DFT results

Crystal & Space group & System & expt. & Method & Remark & Electron affinity [eV] \\
\hline
Cs2CuBrCl6 & I4/mmm & (100) surface, 15.0 Å film & - & HSE & - & 5.88 \\
rhombohedral strontium titanate(11-20) surface & R-3 & thickness t = 8.0 Å & SrTiO3 (Pm-3m): electron affinity 3.9 eV & r2SCAN+D3(BJ)-ATM+SOC & - & 2.03 \\
monoclinic NbCrTe₅(010) surface & P2₁/m & thickness t = 9.3 Å & - & HISS & doubtful & 4.99 \\
arsenopyrite-type FeAsSe(010) surface & - & thickness t = 14.5 Å & - & HISS & - & 4.65 \\